compound  symmetry  case  method  remark  volume [Å³/atom]
monoclinic ZrSnSe₂Te₂  No. 10  -  PBE+D3(BJ)  -  28
monoclinic tantalum vanadium oxide Ta₃VO₈  No. 10  +1% biaxial strain in the (001) plane  DFT (r2SCAN)  doubtful  12